Calculations on Mn2CoBi3S6 in C2/m, #12 with r2SCAN meta-GGA yield a net moment of 0.7 μB per atom.
Calculations on Nd2CN2O2 in P-3m1 with r2SCAN meta-GGA yield a net moment of 0.9 μB per atom.